Calculated properties

We ran LAK on r2SCAN geometries on ZnO (P63mc) with Bi on 1.39% of the Zn sites (5.9×10²⁰ cm⁻³) (periodic array of neutral dopants, at the undoped r2SCAN lattice, no spin-orbit coupling) (remark: not checked against measurements) and found that its dopant-induced energy shift of the lowest-lying state split from the valence-band edge is -0.258 eV, its SW of the lowest VBM sublevel is 12 %, its doping-induced shift of the second-lowest sublevel of the split valence band edge is 0.029 eV and its spectral weight of the second-lowest sublevel of the split valence band edge is 83 %.
We ran HSE06 on r2SCAN geometries on AlP (F-43m) with Cd on 3.12% of the Al sites (7.6×10²⁰ cm⁻³) (periodic array of neutral dopants, at the undoped r2SCAN lattice, no spin-orbit coupling) (remark: not checked against measurements) and found that its dopant-induced energy shift of the lowest-lying state split from the valence-band edge is -0.376 eV, its SW of the lowest VBM sublevel is 21 %, its doping-induced shift of the second-lowest sublevel of the split valence band edge is 0.186 eV and its spectral weight of the second-lowest sublevel of the split valence band edge is 77 %.
We ran r2SCAN on r2SCAN+rVV10 geometries on 2H-MoSe2 (P63/mmc) with Fe on 4.17% of the Mo sites (6.7×10²⁰ cm⁻³) (bulk layered crystal, periodic array of neutral dopants, at the undoped r2SCAN+rVV10 lattice, site symmetry mm2, no spin-orbit coupling) (remark: not checked against measurements; another form is close in energy, and other methods may prefer it) and found that its shift due to doping of the lowest-energy majority-spin level arising from the splitting of the valence band maximum (VBM) is -0.292 eV, its majority-spin VB edge spectral weight in the lowest split component is 31 %, its doping-induced shift of the second-lowest level of the split valence band edge (majority spin) is 0.069 eV and its share of the valence-band-edge spectral weight in its second-lowest split component (majority spin) is 62 %.